DFT results

DFT (PBEsol) run on trigonal Fe8Mo3Sc [P3m1, trigonal], titanium at the molybdenum position (TiMo) (next to 12 Fe and 4 Mo), on 1 of 9 sublattice sites (remark: doubtful) finished: N(E) within ~0.4 eV of E_F = 1.290 states/eV per atom, spin polarization P close to the Fermi level = 1.87 %, total spin magnetic moment of the cell = 6.092 μB, maximum spin magnetic moment on a single atom = 1.087 μB